Relaxed structures from a DFT study of these cases:
- interstitial Cl in Ru2Al3 (I4/mmm)
- Cl on Al's site in Ru2Al3 (I4/mmm)
- off-center Cl on Ru's site in Ru2Al3 (I4/mmm)
- Cl on Al's site near Al on Ru's site in Ru2Al3 (I4/mmm)

They can include metastable forms and reference structures, such as a clean host or a free molecule. Learned potentials proposed many of the starting structures, and made any amorphous part.

A periodic cell (Al147ClRu97), relaxed in r2SCAN:
245
Lattice="0 0 -14.2891 -10.7692 -10.7692 7.1445 -10.7692 10.7692 7.1445" pbc="T T T"
Ru -1.537 -1.539 -12.781
Ru -1.536 1.538 -12.777
Al -3.079 0.002 -11.514
Al -4.616 -4.607 -9.922
Al -4.616 -1.547 -9.922
Al -1.538 -1.539 -9.915
Al -4.621 1.544 -9.928
Al -4.611 4.61 -9.911
Ru -6.154 -6.153 -8.661
Ru -6.152 -3.077 -8.65
Ru -6.154 -0.001 -8.661
Ru -3.09 0.013 -8.684
Ru -3.076 3.077 -8.661
Ru -6.138 3.061 -8.636
Al -4.624 -1.525 -7.156
Al -1.626 -1.45 -7.193
Al -4.615 1.539 -7.151
Al -1.552 1.547 -7.156
Al -7.697 -7.686 -7.143
Al -7.697 -4.617 -7.146
Al -7.697 -1.537 -7.146
Al -7.697 1.532 -7.143
Al -7.688 4.611 -7.131
Al -10.769 7.692 -7.105
Al -7.693 7.692 -7.149
Ru -3.098 0.021 -5.654
Ru -9.233 -9.231 -5.633
Ru -12.306 -6.153 -5.632
Ru -9.232 -6.153 -5.632
Ru -6.158 -6.154 -5.635
Ru -12.307 -3.077 -5.632
Ru -9.231 -3.077 -5.632
Ru -6.161 -3.077 -5.633
Ru -3.097 -3.077 -5.624
Ru -12.306 -0.001 -5.632
Ru -9.232 -0.001 -5.632
Ru -6.158 0 -5.635
Ru -12.305 3.078 -5.633
Ru -9.233 3.078 -5.633
Ru -6.155 3.078 -5.637
Ru -12.307 6.155 -5.636
Ru -9.232 6.155 -5.636
Ru -6.154 6.156 -5.633
Ru -9.232 9.23 -5.636
Al -13.842 -7.693 -4.375
Al -10.769 -7.69 -4.376
Al -7.696 -7.693 -4.375
Al -13.844 -4.616 -4.373
Al -10.769 -4.614 -4.373
Al -7.695 -4.616 -4.373
Al -4.631 -4.628 -4.369
Al -13.844 -1.538 -4.373
Al -10.769 -1.54 -4.373
Al -7.695 -1.538 -4.373
Al -4.631 -1.526 -4.369
Al -13.842 1.539 -4.375
Al -10.769 1.536 -4.376
Al -7.696 1.539 -4.375
Al -4.631 1.554 -4.385
Al -13.848 4.613 -4.369
Al -10.769 4.618 -4.377
Al -7.69 4.613 -4.369
Al -13.844 7.692 -4.377
Al -10.769 7.692 -4.381
Al -7.695 7.692 -4.377
Al -10.769 10.767 -4.377
Al -1.677 -1.4 -4.303
Al -12.299 -9.23 -2.777
Al -9.239 -9.23 -2.777
Al -12.306 -6.154 -2.77
Al -9.233 -6.154 -2.77
Al -6.158 -6.159 -2.767
Al -15.378 -3.077 -2.772
Al -12.306 -3.077 -2.77
Al -9.232 -3.077 -2.77
Al -6.16 -3.077 -2.772
Al -3.092 -3.077 -2.785
Al -15.38 0.005 -2.767
Al -12.306 0 -2.77
Al -9.233 0 -2.77
Al -6.158 0.005 -2.767
Al -15.39 3.072 -2.783
Al -12.299 3.076 -2.777
Al -9.239 3.076 -2.777
Al -6.149 3.072 -2.783
Al -3.082 3.081 -2.767
Al -12.307 6.154 -2.77
Al -9.231 6.154 -2.77
Al -9.231 9.23 -2.77
Al -3.135 0.059 -2.729
Ru -10.769 -7.694 -1.506
Ru -7.693 -7.693 -1.517
Ru -16.917 -4.615 -1.51
Ru -13.845 -4.615 -1.513
Ru -10.769 -4.616 -1.511
Ru -7.693 -4.615 -1.513
Ru -4.621 -4.615 -1.51
Ru -16.917 -1.539 -1.51
Ru -13.845 -1.539 -1.513
Ru -10.769 -1.538 -1.511
Ru -7.693 -1.539 -1.513
Ru -4.621 -1.539 -1.51
Ru -1.555 -1.522 -1.537
Ru -13.845 1.539 -1.517
Ru -10.769 1.54 -1.506
Ru -7.693 1.539 -1.517
Ru -16.907 1.554 -1.492
Ru -4.631 1.554 -1.492
Ru -13.859 4.602 -1.539
Ru -10.769 4.623 -1.492
Ru -7.679 4.602 -1.539
Ru -4.616 4.616 -1.517
Ru -13.838 7.692 -1.492
Ru -10.769 7.692 -1.455
Ru -7.7 7.692 -1.492
Ru -10.769 10.761 -1.492
Al -15.378 -6.149 0.002
Al -12.309 -6.149 -0.002
Al -9.229 -6.149 -0.002
Al -6.16 -6.149 0.002
Al -15.379 -3.077 0.001
Al -12.306 -3.077 0
Al -9.233 -3.077 0
Al -6.16 -3.077 0.001
Al -3.076 -3.077 -0.004
Al -18.458 0.004 0.013
Al -15.378 -0.005 0.002
Al -12.309 -0.004 -0.002
Al -9.229 -0.004 -0.002
Al -6.16 -0.005 0.002
Al -3.081 0.004 0.013
Al 0 -0.001 -0.004
Al -15.385 3.077 -0.007
Al -12.321 3.069 -0.012
Al -9.217 3.069 -0.012
Al -6.154 3.077 -0.007
Al -15.393 6.14 -0.012
Al -12.396 6.066 -0.049
Al -9.143 6.066 -0.049
Al -6.146 6.14 -0.012
Ru -10.769 -10.749 1.52
Ru -13.847 -7.688 1.509
Ru -10.769 -7.685 1.511
Ru -7.692 -7.688 1.509
Ru -13.845 -4.614 1.513
Ru -10.769 -4.615 1.513
Ru -7.693 -4.614 1.513
Ru -4.615 -4.613 1.512
Ru -16.924 -1.541 1.512
Ru -13.845 -1.54 1.513
Ru -10.769 -1.539 1.513
Ru -7.693 -1.54 1.513
Ru -4.615 -1.541 1.512
Ru -16.924 1.537 1.508
Ru -13.847 1.535 1.509
Ru -10.769 1.532 1.511
Ru -7.692 1.535 1.509
Ru -4.614 1.537 1.508
Ru -13.867 4.594 1.491
Ru -10.769 4.595 1.52
Ru -7.671 4.594 1.491
Cl -10.769 7.692 2.193
Al -12.32 -9.215 2.776
Al -9.219 -9.215 2.776
Al -15.385 -6.15 2.77
Al -12.308 -6.151 2.772
Al -9.23 -6.151 2.772
Al -6.154 -6.15 2.77
Al -15.382 -3.077 2.768
Al -12.306 -3.077 2.771
Al -9.232 -3.077 2.771
Al -6.156 -3.077 2.768
Al -18.459 0.002 2.775
Al -15.385 -0.004 2.77
Al -12.308 -0.003 2.772
Al -9.23 -0.003 2.772
Al -6.154 -0.004 2.77
Al -15.4 3.061 2.76
Al -12.32 3.062 2.776
Al -9.219 3.062 2.776
Al -6.138 3.061 2.76
Al -12.446 6.015 2.841
Al -9.092 6.015 2.841
Al -10.769 -10.754 4.36
Al -10.769 -7.686 4.373
Al -7.687 -7.688 4.378
Al -16.922 -4.607 4.367
Al -13.846 -4.613 4.374
Al -10.769 -4.614 4.375
Al -7.693 -4.613 4.374
Al -16.922 -1.547 4.367
Al -13.846 -1.54 4.374
Al -10.769 -1.54 4.375
Al -7.693 -1.54 4.374
Al -16.918 1.544 4.361
Al -13.851 1.534 4.378
Al -10.769 1.532 4.373
Al -7.687 1.534 4.378
Al -13.905 4.557 4.415
Al -10.769 4.6 4.36
Al -7.634 4.557 4.415
Al -10.769 7.692 4.561
Ru -12.308 -9.225 5.634
Ru -9.231 -9.225 5.634
Ru -12.307 -6.153 5.632
Ru -9.231 -6.153 5.632
Ru -15.386 -3.077 5.639
Ru -12.308 -3.077 5.633
Ru -9.23 -3.077 5.633
Ru -18.448 0.013 5.605
Ru -15.385 -0.001 5.628
Ru -12.307 -0.001 5.632
Ru -9.231 -0.001 5.632
Ru -12.308 3.071 5.634
Ru -9.231 3.071 5.634
Ru -12.324 6.138 5.608
Ru -9.215 6.138 5.608
Ru -15.4 3.061 5.653
Al -13.841 -7.686 7.147
Al -10.769 -7.687 7.146
Al -13.842 -4.617 7.143
Al -10.769 -4.613 7.145
Al -19.912 -1.45 7.096
Al -16.915 -1.525 7.133
Al -13.842 -1.537 7.143
Al -10.769 -1.54 7.145
Al -19.986 1.547 7.133
Al -16.923 1.539 7.138
Al -13.841 1.532 7.147
Al -10.769 1.533 7.146
Al -10.769 4.616 7.14
Al -13.85 4.611 7.158
Ru -18.44 0.021 8.635
Ru -15.381 -6.154 8.654
Ru -18.441 -3.077 8.665
Ru -15.378 -3.077 8.656
Ru -15.381 0 8.654
Ru -15.383 3.078 8.652
Al -16.908 -4.628 9.921
Al -16.908 -1.526 9.921
Al -16.908 1.554 9.904
Al -19.861 -1.4 9.986
Al -18.446 -3.077 11.504
Al -18.403 0.059 11.56
Ru -19.984 -1.522 12.752

A periodic cell (Al147ClRu97), relaxed in r2SCAN:
245
Lattice="0 0 -14.2891 -10.7692 -10.7692 7.1445 -10.7692 10.7692 7.1445" pbc="T T T"
Ru -1.539 -1.537 -12.779
Al -3.076 -3.077 -11.522
Al -3.085 0.008 -11.511
Al -4.614 -4.605 -9.919
Al -4.614 -1.549 -9.919
Al -1.54 -1.53 -9.925
Al -4.628 1.554 -9.932
Al -4.618 4.618 -9.918
Ru -6.149 0 -8.66
Ru -3.096 0.023 -8.692
Ru -6.162 6.158 -8.665
Ru -6.145 -3.077 -8.647
Ru -6.148 3.071 -8.646
Al -1.63 -1.409 -7.218
Al -4.62 1.55 -7.158
Al -7.697 7.692 -7.154
Al -10.769 -7.683 -7.14
Al -7.691 -7.684 -7.142
Al -10.764 -4.612 -7.143
Al -7.684 -4.613 -7.143
Al -10.764 -1.541 -7.143
Al -7.684 -1.541 -7.143
Al -4.602 -1.54 -7.15
Al -10.769 1.529 -7.14
Al -7.691 1.53 -7.142
Al -7.694 4.616 -7.139
Al -10.781 7.692 -7.109
Ru -3.094 0.028 -5.658
Ru -12.306 -9.227 -5.629
Ru -9.232 -9.228 -5.634
Ru -12.304 -6.148 -5.632
Ru -9.225 -6.149 -5.631
Ru -12.301 -3.077 -5.633
Ru -9.212 -3.077 -5.631
Ru -6.11 -3.077 -5.626
Ru -12.304 -0.006 -5.632
Ru -9.225 -0.005 -5.631
Ru -6.146 -0.001 -5.636
Ru -12.306 3.073 -5.629
Ru -9.232 3.075 -5.634
Ru -6.158 3.082 -5.64
Ru -12.309 6.152 -5.634
Ru -9.235 6.155 -5.641
Ru -6.158 6.157 -5.638
Ru -9.235 9.23 -5.641
Al -10.766 -10.767 -4.377
Al -13.845 -7.686 -4.374
Al -10.766 -7.685 -4.376
Al -7.691 -7.691 -4.376
Al -13.845 -4.613 -4.374
Al -10.763 -4.611 -4.373
Al -7.68 -4.615 -4.373
Al -13.845 -1.541 -4.374
Al -10.763 -1.543 -4.373
Al -7.68 -1.539 -4.373
Al -4.608 -1.517 -4.36
Al -13.845 1.532 -4.374
Al -10.766 1.532 -4.376
Al -7.691 1.538 -4.376
Al -4.635 1.565 -4.388
Al -13.854 4.607 -4.367
Al -10.766 4.614 -4.377
Al -7.695 4.616 -4.374
Al -10.768 7.692 -4.379
Al -7.698 7.692 -4.379
Al -1.659 -1.271 -4.234
Al -12.3 -9.224 -2.783
Al -9.236 -9.228 -2.778
Al -9.229 -6.151 -2.773
Al -12.305 -6.149 -2.773
Al -15.385 -3.077 -2.777
Al -12.306 -3.077 -2.772
Al -9.225 -3.077 -2.773
Al -6.144 -3.077 -2.77
Al -3.095 -3.077 -2.772
Al -15.387 -0.002 -2.773
Al -12.305 -0.005 -2.773
Al -9.229 -0.003 -2.773
Al -6.154 0.008 -2.764
Al -15.397 3.062 -2.788
Al -12.3 3.07 -2.783
Al -9.236 3.074 -2.778
Al -6.157 3.081 -2.778
Al -3.087 3.089 -2.762
Al -12.309 6.146 -2.781
Al -9.231 6.152 -2.77
Al -9.231 9.232 -2.77
Al -3.164 0.088 -2.702
Ru -13.848 -7.686 -1.522
Ru -10.769 -7.689 -1.509
Ru -7.694 -7.692 -1.517
Ru -13.849 -4.612 -1.516
Ru -10.767 -4.613 -1.514
Ru -7.688 -4.614 -1.515
Ru -4.622 -4.62 -1.498
Ru -16.931 -1.543 -1.521
Ru -13.849 -1.542 -1.516
Ru -10.767 -1.541 -1.514
Ru -7.688 -1.54 -1.515
Ru -4.622 -1.534 -1.498
Ru -1.56 -1.507 -1.546
Ru -16.917 1.544 -1.501
Ru -13.848 1.532 -1.522
Ru -10.769 1.536 -1.509
Ru -7.694 1.538 -1.517
Ru -4.641 1.568 -1.479
Ru -16.918 4.616 -1.515
Ru -13.865 4.593 -1.547
Ru -10.769 4.618 -1.496
Ru -7.688 4.608 -1.53
Ru -4.62 4.622 -1.513
Ru -13.825 7.692 -1.49
Ru -10.776 7.692 -1.481
Ru -7.704 7.692 -1.499
Ru -10.769 10.766 -1.496
Al -12.399 6.024 -0.074
Al -12.326 -9.207 -0.017
Al -9.215 -9.216 -0.012
Al -6.163 -6.15 0.006
Al -15.385 -6.145 -0.004
Al -12.311 -6.145 -0.004
Al -9.228 -6.145 -0.003
Al -15.387 -3.077 -0.004
Al -12.308 -3.077 -0.002
Al -9.23 -3.077 -0.001
Al -6.162 -3.077 0.005
Al -18.463 0 0.005
Al -15.385 -0.009 -0.004
Al -12.311 -0.009 -0.004
Al -9.228 -0.009 -0.003
Al -6.163 -0.004 0.006
Al -3.083 0.011 0.022
Al -15.389 3.065 -0.013
Al -12.326 3.053 -0.017
Al -9.215 3.063 -0.012
Al -6.161 3.083 -0.001
Al -9.17 6.097 -0.028
Al -6.156 6.146 -0.007
Al -15.371 6.155 -0.005
Ru -10.765 -10.721 1.509
Ru -13.851 -7.684 1.507
Ru -10.769 -7.673 1.51
Ru -7.692 -7.683 1.509
Ru -13.849 -4.612 1.51
Ru -10.77 -4.611 1.512
Ru -7.692 -4.613 1.513
Ru -4.615 -4.613 1.514
Ru -16.927 -1.541 1.507
Ru -13.849 -1.542 1.51
Ru -10.77 -1.543 1.512
Ru -7.692 -1.541 1.513
Ru -4.615 -1.54 1.514
Ru -16.927 1.534 1.504
Ru -13.851 1.53 1.507
Ru -10.769 1.52 1.51
Ru -7.692 1.529 1.509
Ru -4.618 1.542 1.512
Ru -16.915 4.616 1.509
Ru -13.863 4.587 1.487
Ru -10.765 4.567 1.509
Ru -7.677 4.592 1.493
Ru -7.707 7.692 1.518
Ru -13.771 7.692 1.586
Cl -11.228 7.692 2.095
Al -12.319 -9.198 2.78
Al -9.215 -9.204 2.77
Al -15.389 -6.146 2.768
Al -12.31 -6.146 2.771
Al -9.23 -6.146 2.772
Al -6.152 -6.148 2.772
Al -15.388 -3.077 2.766
Al -12.308 -3.077 2.77
Al -9.231 -3.077 2.772
Al -6.155 -3.077 2.77
Al -18.464 0 2.77
Al -15.389 -0.007 2.768
Al -12.31 -0.008 2.771
Al -9.23 -0.008 2.772
Al -6.152 -0.005 2.772
Al -12.319 3.044 2.78
Al -9.215 3.05 2.77
Al -15.404 3.051 2.757
Al -6.147 3.069 2.763
Al -15.377 6.133 2.784
Al -9.139 6.053 2.785
Al -6.152 6.149 2.77
Al -12.429 5.886 2.91
Al -7.705 7.692 4.345
Al -10.735 -10.729 4.373
Al -10.766 -7.678 4.376
Al -7.685 -7.683 4.378
Al -16.927 -4.608 4.369
Al -13.849 -4.611 4.374
Al -10.769 -4.611 4.376
Al -7.689 -4.613 4.377
Al -16.927 -1.545 4.369
Al -13.849 -1.543 4.374
Al -10.769 -1.543 4.376
Al -7.689 -1.541 4.377
Al -16.926 1.534 4.366
Al -13.856 1.526 4.383
Al -10.766 1.524 4.376
Al -7.685 1.529 4.378
Al -13.933 4.528 4.443
Al -16.923 4.608 4.38
Al -10.735 4.575 4.373
Al -7.661 4.576 4.395
Al -10.792 7.692 4.543
Ru -12.307 -9.217 5.637
Ru -9.226 -9.218 5.639
Ru -12.308 -6.148 5.634
Ru -9.229 -6.149 5.635
Ru -15.39 -3.077 5.638
Ru -12.308 -3.077 5.637
Ru -9.225 -3.077 5.636
Ru -18.457 0.007 5.615
Ru -15.389 -0.006 5.631
Ru -12.308 -0.006 5.634
Ru -9.229 -0.004 5.635
Ru -12.307 3.063 5.637
Ru -9.226 3.064 5.639
Ru -12.33 6.123 5.598
Ru -9.234 6.147 5.611
Ru -15.41 3.048 5.666
Al -10.771 -10.764 7.144
Al -13.844 -4.616 7.144
Al -19.939 -1.481 7.116
Al -16.925 -1.53 7.137
Al -13.844 -1.538 7.144
Al -16.931 1.532 7.144
Al -10.771 4.61 7.144
Al -13.843 7.692 7.143
Al -13.841 -7.68 7.151
Al -13.841 1.526 7.151
Al -13.852 4.605 7.167
Ru -18.446 0.023 8.637
Ru -15.384 -6.149 8.654
Ru -15.383 -3.077 8.653
Ru -15.384 -0.004 8.654
Ru -15.387 3.073 8.656
Al -16.921 -1.533 9.915
Al -19.909 -1.438 9.93
Al -16.916 1.547 9.907
Al -18.43 0.04 11.54
Ru -20.003 -1.532 12.755

A periodic cell (Al147ClRu97), relaxed in r2SCAN:
245
Lattice="0 0 -14.2891 -10.7692 -10.7692 7.1445 -10.7692 10.7692 7.1445" pbc="T T T"
Ru -1.54 -1.536 -12.773
Ru -1.54 1.54 -12.771
Al -3.083 -3.077 -11.511
Al -3.086 0.009 -11.505
Al -4.628 -4.611 -9.924
Al -4.628 -1.542 -9.924
Al -4.63 1.553 -9.928
Al -4.619 4.614 -9.912
Ru -6.157 -6.158 -8.661
Ru -6.158 -3.077 -8.654
Ru -6.157 0.004 -8.661
Ru -3.095 0.018 -8.687
Ru -3.081 3.08 -8.661
Ru -3.078 -3.077 -8.64
Ru 0 0.001 -8.64
Ru -6.153 3.076 -8.645
Ru -6.171 6.15 -8.644
Al -4.619 -1.531 -7.156
Al -1.648 -1.429 -7.212
Al -4.619 1.542 -7.153
Al -1.546 1.542 -7.156
Al -10.769 -10.753 -7.124
Al -10.769 -7.691 -7.138
Al -7.694 -7.69 -7.14
Al -7.694 -4.62 -7.15
Al -7.694 -1.534 -7.15
Al -10.769 1.537 -7.138
Al -7.694 1.536 -7.14
Al -10.769 4.6 -7.124
Al -7.69 4.613 -7.124
Al -10.769 7.692 -6.991
Ru -9.23 -9.23 -5.627
Ru -12.31 -6.151 -5.633
Ru -9.229 -6.151 -5.633
Ru -6.151 -6.152 -5.64
Ru -12.313 -3.077 -5.634
Ru -9.225 -3.077 -5.634
Ru -6.134 -3.077 -5.643
Ru -12.31 -0.003 -5.633
Ru -9.229 -0.003 -5.633
Ru -6.151 -0.002 -5.64
Ru -3.082 0.005 -5.645
Ru -12.309 3.076 -5.627
Ru -9.23 3.076 -5.627
Ru -6.151 3.074 -5.634
Ru -3.075 3.074 -5.64
Ru -12.31 6.152 -5.628
Ru -9.229 6.152 -5.628
Ru -6.153 6.153 -5.627
Al -10.769 -10.763 -4.366
Al -13.849 -7.687 -4.374
Al -10.769 -7.683 -4.373
Al -7.69 -7.687 -4.374
Al -13.853 -4.613 -4.375
Al -10.769 -4.612 -4.374
Al -7.685 -4.613 -4.375
Al -13.853 -1.541 -4.375
Al -10.769 -1.542 -4.374
Al -7.685 -1.541 -4.375
Al -4.621 -1.526 -4.388
Al -13.849 1.533 -4.374
Al -10.769 1.529 -4.373
Al -7.69 1.533 -4.374
Al -4.621 1.544 -4.383
Al -1.551 1.544 -4.388
Al -13.855 4.606 -4.36
Al -10.769 4.609 -4.366
Al -7.683 4.606 -4.36
Al -10.769 7.692 -4.363
Al -1.616 -1.461 -4.314
Al -12.304 -9.218 -2.78
Al -9.235 -9.218 -2.78
Al -12.31 -6.149 -2.773
Al -9.229 -6.149 -2.773
Al -15.397 -3.077 -2.771
Al -12.311 -3.077 -2.771
Al -9.228 -3.077 -2.771
Al -6.141 -3.077 -2.771
Al -3.153 -3.077 -2.791
Al -15.388 0.002 -2.768
Al -12.31 -0.005 -2.773
Al -9.229 -0.005 -2.773
Al -6.15 0.002 -2.768
Al -15.4 3.062 -2.783
Al -12.304 3.064 -2.78
Al -9.235 3.064 -2.78
Al -6.139 3.062 -2.783
Al -3.079 3.074 -2.768
Al -12.306 6.155 -2.768
Al -9.232 6.155 -2.768
Al -12.306 9.229 -2.768
Al -9.232 9.229 -2.768
Al -3.105 0.028 -2.747
Ru -10.769 -7.689 -1.509
Ru -7.688 -7.689 -1.516
Ru -13.858 -4.613 -1.514
Ru -10.769 -4.614 -1.512
Ru -7.68 -4.613 -1.514
Ru -16.94 -1.535 -1.5
Ru -13.858 -1.541 -1.514
Ru -10.769 -1.54 -1.512
Ru -7.68 -1.541 -1.514
Ru -4.598 -1.535 -1.5
Ru -16.922 1.539 -1.5
Ru -13.85 1.535 -1.516
Ru -10.769 1.535 -1.509
Ru -7.688 1.535 -1.516
Ru -4.616 1.539 -1.5
Ru -1.542 1.521 -1.5
Ru -13.864 4.598 -1.542
Ru -10.769 4.614 -1.495
Ru -7.675 4.598 -1.542
Ru -4.612 4.611 -1.516
Ru -7.691 7.692 -1.495
Ru -10.769 7.692 -1.378
Al -12.417 6.044 -0.068
Al -9.121 6.044 -0.068
Al -15.382 -6.152 0.004
Al -12.312 -6.152 -0.005
Al -9.226 -6.152 -0.005
Al -6.156 -6.152 0.004
Al -18.446 -3.077 0.021
Al -15.383 -3.077 0.007
Al -12.31 -3.077 -0.001
Al -9.228 -3.077 -0.001
Al -6.155 -3.077 0.007
Al -3.093 -3.077 0.021
Al -18.459 0.002 0.021
Al -15.382 -0.002 0.004
Al -12.312 -0.002 -0.005
Al -9.226 -0.002 -0.005
Al -6.156 -0.002 0.004
Al -3.079 0.002 0.021
Al -15.388 3.073 -0.009
Al -12.315 3.074 -0.012
Al -9.224 3.074 -0.012
Al -6.15 3.073 -0.009
Al -15.388 6.147 -0.012
Al -6.151 6.147 -0.012
Al -10.769 7.692 1.278
Ru -10.769 -7.713 1.501
Ru -7.694 -7.695 1.504
Ru -13.843 -4.617 1.512
Ru -10.769 -4.621 1.51
Ru -7.695 -4.617 1.512
Ru -4.617 -4.616 1.518
Ru -19.998 -1.536 1.516
Ru -16.922 -1.537 1.518
Ru -13.843 -1.536 1.512
Ru -10.769 -1.533 1.51
Ru -7.695 -1.536 1.512
Ru -4.617 -1.537 1.518
Ru -16.92 1.541 1.511
Ru -13.844 1.542 1.504
Ru -7.694 1.542 1.504
Ru -4.618 1.541 1.511
Ru -10.769 1.559 1.501
Ru -13.851 4.61 1.499
Ru -7.687 4.61 1.499
Ru -4.619 4.617 1.504
Ru -10.769 4.719 1.547
Ru -13.742 7.692 1.547
Ru -7.796 7.692 1.547
Ru -10.769 10.666 1.547
Al -15.379 -6.156 2.771
Al -12.305 -6.161 2.769
Al -9.233 -6.161 2.769
Al -6.16 -6.156 2.771
Al -18.455 -3.077 2.778
Al -15.375 -3.077 2.771
Al -12.305 -3.077 2.77
Al -9.234 -3.077 2.77
Al -6.163 -3.077 2.771
Al -18.452 0.009 2.784
Al -15.379 0.002 2.771
Al -12.305 0.007 2.769
Al -9.233 0.007 2.769
Al -6.16 0.002 2.771
Al -15.39 3.071 2.762
Al -12.32 3.072 2.756
Al -9.218 3.072 2.756
Al -6.148 3.071 2.762
Al -15.39 6.141 2.756
Al -12.385 6.076 2.83
Al -9.153 6.076 2.83
Al -6.149 6.141 2.756
Al -10.769 -10.693 4.353
Al -10.769 -7.705 4.374
Al -16.911 -4.611 4.365
Al -13.842 -4.618 4.372
Al -10.769 -4.618 4.373
Al -7.697 -4.618 4.372
Al -16.911 -1.542 4.365
Al -13.842 -1.536 4.372
Al -10.769 -1.535 4.373
Al -7.697 -1.536 4.372
Al -13.848 1.542 4.377
Al -7.691 1.542 4.377
Al -16.908 1.553 4.361
Al -10.769 1.551 4.374
Al -10.769 4.54 4.353
Al -16.92 4.614 4.377
Al -13.874 4.587 4.398
Al -7.664 4.587 4.398
Cl -10.769 7.692 4.596
Ru -12.305 -6.166 5.63
Ru -9.233 -6.166 5.63
Ru -15.381 -3.077 5.635
Ru -12.306 -3.077 5.633
Ru -9.232 -3.077 5.633
Ru -18.444 0.018 5.603
Ru -15.381 0.004 5.628
Ru -12.305 0.012 5.63
Ru -9.233 0.012 5.63
Ru -15.386 3.076 5.644
Ru -12.311 3.094 5.645
Ru -9.227 3.094 5.645
Ru -15.367 6.15 5.645
Ru -12.262 6.199 5.582
Ru -9.276 6.199 5.582
Ru -12.262 9.185 5.582
Ru -9.276 9.185 5.582
Al -13.844 -7.69 7.149
Al -13.844 -4.62 7.139
Al -10.769 -4.618 7.143
Al -16.92 -1.531 7.133
Al -13.844 -1.534 7.139
Al -10.769 -1.536 7.143
Al -19.891 -1.429 7.077
Al -19.993 1.542 7.133
Al -16.919 1.542 7.136
Al -13.844 1.536 7.149
Al -13.848 4.613 7.165
Ru -15.405 -3.077 8.646
Ru -18.456 0.005 8.644
Ru -15.388 -0.002 8.649
Ru -15.387 3.074 8.655
Al -16.918 -1.526 9.901
Al -19.987 1.544 9.901
Al -16.917 1.544 9.906
Al -19.922 -1.461 9.975
Al -18.386 -3.077 11.498
Al -18.433 0.028 11.542
Al -18.46 3.074 11.521
Ru -19.996 1.521 12.789
